Calculated properties

| Compound | Symmetry | Method | Transverse speed of sound in a polycrystal [km/s] | Elastic Debye temperature [K] |
|---|---|---|---|---|
| LaRhGa4SiGe | P4mm | r2SCAN | 2.272 | 286.4 |